DFT results

intermediate in aqueous HF2⁻ cleavage of the Si-N bond of Si(OH)3-NH2, a Si3N4 cluster model, 2 further explicit waters, etchant at 1 mol/L, associative path; at this point: adduct | B3LYP-D4/C-PCM | Si(central)–N(leaving) bond length: 1.929 Å | new-bond length d(Si–F): 1.719 Å | angle between the newly formed bond and the leaving-group bond: 180 deg